ZrOS (110)/LaGaO3 (100) interface / r2SCAN+rVV10 / work of separation 1.85 J/m² / shortest distance across 2.08 Å / interface dipole 1.58 eV
Ag (111) on a SiC (10−10) (4H type) substrate / r2SCAN+rVV10 (remark: this method failed its lab check) / work of separation 2.05 J/m² / work of adhesion (at most twice the metal's surface energy) 2.05 J/m² / contact angle 49 degrees; vs measured: Ag on SiC: work of adhesion = 0.232 J/m² (ceramic, 1283 K, liquid metal, carburated reaction-bonded SiC, sessile drop contact angle)
P4/nmm PrSF(001) on F-43m CdTe(100) / r2SCAN+rVV10 / work of separation 0.39 J/m² / shortest distance across 2.60 Å / interface dipole -0.10 eV
I41/amd YSi2(103) on P63/mmc Ti2InN(0001) / r2SCAN+rVV10 / work of separation 3.61 J/m² / shortest distance across 2.44 Å / contact potential -0.50 eV